First-principles data

| compound | system | theory | remark | result |
|---|---|---|---|---|
| low-density amorphous InGaZnO$_4$ (5.53 g/cm³) | O atom (bonded to 2 In and 1 Zn; 3.13 Å from the defect) at interstitial H (charge -1; as H on metal; nearest metals Zn at 1.8 Å, In at 1.9 Å, Zn at 2.5 Å, Ga at 2.8 Å and In at 3.1 Å) | HSE06 on r2SCAN geometries | such values missed their lab check; a learned potential made the glass; usually not the lowest form at this charge | nuclear quadrupole coupling constant C_Q of ¹⁷O 5.13 MHz |
| amorphous InGaZnO_x (In/Ga/Zn molar ratio 2/2/1) | O atom (bonded to 1 In and 2 Ga at 1.85 to 2.05 Å), defect-free, melt-quenched sample 8 | HSE06 on r2SCAN geometries | such values missed their lab check; a learned potential made the glass | nuclear quadrupole coupling constant C_Q of ¹⁷O 4.96 MHz |
| amorphous InGaZnO_x (In/Ga/Zn molar ratio 1/3/6) | O atom (bonded to 1 Ga and 3 Zn at 1.92 to 2.11 Å), defect-free, melt-quenched sample 2 | r2SCAN with semicore states | such values missed their lab check; a learned potential made the glass | nuclear quadrupole coupling constant C_Q of ¹⁷O 3.44 MHz |
| amorphous In-Ga-Zn oxide (In:Ga:Zn = 4:2:3) | O atom (bonded to 1 Ga and 3 Zn; 3.86 Å from the defect) at an O vacancy (charge +2; the missing O was bonded to 2 In, 1 Ga and 1 Zn; nearest metals Zn at 2.0 Å, In at 2.2 Å, Ga at 2.3 Å, In at 2.6 Å and Zn at 3.1 Å) | LAK on r2SCAN geometries | such values missed their lab check; a learned potential made the glass | nuclear quadrupole coupling constant C_Q of ¹⁷O 2.12 MHz |
| amorphous InGaZnO_x (In/Ga/Zn molar ratio 2/1/1) | O atom (bonded to 4 In; 2.70 Å from the defect) at an O vacancy holding one H (charge +1; as H on metal; the missing O was bonded to 3 In and 1 Zn; nearest metals In at 1.9 Å, In at 2.5 Å, Zn at 2.6 Å, In at 2.7 Å and In at 3.3 Å) | LAK on r2SCAN geometries | such values missed their lab check; a learned potential made the glass; includes a lasting rearrangement of the glass | nuclear quadrupole coupling constant C_Q of ¹⁷O -1.88 MHz |
| amorphous InGaZnO_x (In/Ga/Zn molar ratio 2/1/3) | O atom (neighbours Zn at 1.92 Å (which has 4 O), Zn at 1.94 Å (4 O), Ga at 1.95 Å (5 O), Zn at 2.05 Å (5 O); 2.42 Å from the defect) at interstitial H (charge -1; as H on metal; nearest metals Ga at 1.6 Å, Ga at 2.0 Å, Zn at 2.6 Å, Zn at 3.1 Å and In at 3.3 Å) | LAK on r2SCAN geometries | such values missed their lab check; a learned potential made the glass; usually not the lowest form at this charge; the sign means little, as η is near 1 | nuclear quadrupole coupling constant C_Q of ¹⁷O -2.54 MHz; EFG asymmetry parameter η 0.93 |
| amorphous InGaZnO_x (In/Ga/Zn molar ratio 5/1/6) | O atom (bonded to 4 In; 3.74 Å from the defect) at interstitial H (charge +1; as a hydroxyl; nearest metals In at 2.6 Å, In at 2.6 Å, In at 2.7 Å, In at 2.8 Å and Zn at 3.5 Å) | DFT (r2SCAN) | such values missed their lab check; a learned potential made the glass; includes a lasting rearrangement of the glass | nuclear quadrupole coupling constant C_Q of ¹⁷O 2.18 MHz; EFG asymmetry parameter η 0.29 |
| amorphous InGaZnO_x (In/Ga/Zn molar ratio 3/1/2) | O atom (bonded to 2 In and 2 Zn; 2.59 Å from the defect) at interstitial H (charge -1; as a hydroxyl; nearest metals Zn at 2.3 Å, Zn at 2.5 Å, In at 2.8 Å, In at 2.8 Å and Zn at 2.9 Å) | HSE06 on r2SCAN geometries | such values missed their lab check; a learned potential made the glass; it may ionize in a larger cell; metals trap two of the electrons, and in HSE06 such forms are almost never as stable as charge +1 | nuclear quadrupole coupling constant C_Q of ¹⁷O 3.98 MHz |
| amorphous-phase Ga$_2$O$_3$ | O atom (bonded to 3 Ga; 3.51 Å from the defect) at an O vacancy holding one H (charge +1; as H on metal; the missing O was bonded to 3 Ga; nearest metals Ga at 1.9 Å, Ga at 2.2 Å, Ga at 2.3 Å, Ga at 3.3 Å and Ga at 3.7 Å) | LAK on r2SCAN geometries | such values missed their lab check; a learned potential made the glass | nuclear quadrupole coupling constant C_Q of ¹⁷O 5.97 MHz |
| In-Ga-O in the amorphous phase (In:Ga at. ratio 1:1) | O atom (bonded to 1 In and 3 Ga; 2.70 Å from the defect) at an O vacancy holding one H (charge +1; as H on metal; the missing O was bonded to 3 In and 1 Ga; nearest metals Ga at 1.9 Å, In at 2.2 Å, In at 2.5 Å, In at 2.8 Å and In at 3.2 Å) | LAK on r2SCAN geometries | such values missed their lab check; a learned potential made the glass | nuclear quadrupole coupling constant C_Q of ¹⁷O 2.18 MHz |
| In-Zn-O in the amorphous phase (In:Zn at. ratio 2:1) | O atom (bonded to 4 In; 2.90 Å from the defect) at an O vacancy (charge +2; the missing O was bonded to 4 In; nearest metals In at 2.0 Å, In at 2.1 Å, In at 2.3 Å, In at 2.6 Å and In at 3.4 Å) | LAK on r2SCAN geometries | such values missed their lab check; a learned potential made the glass | nuclear quadrupole coupling constant C_Q of ¹⁷O 1.72 MHz |